LaYPtAu in Amm2, #38 by r²SCAN => theoretical band-gap energy 0.00 eV
Ta2Pt3Zn in P4/mmm by r²SCAN => bulk elastic modulus 236 GPa
Gd3CuO6 in P-1 by r²SCAN => 2p orbital population per O atom (occupied states) 4.9, DOS-weighted average of E − E_VBM over occupied O 2p states -2.07 eV
KZrCl14 in P1 by HSE => magnitude of the largest Cl magnetic moment within atomic spheres 0.42 μ_B